Within r2SCAN+rVV10, a surface Ru atom (bonded to 9 Ru, and to C of the adsorbate; 0.1 Å above the adsorbate-free surface's top heavy atom) beside reacted COS (split into CO (on Ru) and S (on Ru)) on pristine ruthenium (0001) substrate (adsorbed at an areal density of 0.99/nm²) (remark: other products may be lower) is found to have a shortest bond length Ru-Ru of 2.68 Å, a longest bond length Ru-Ru of 2.74 Å and a bond length Ru-C (to the adsorbate) of 1.88 Å.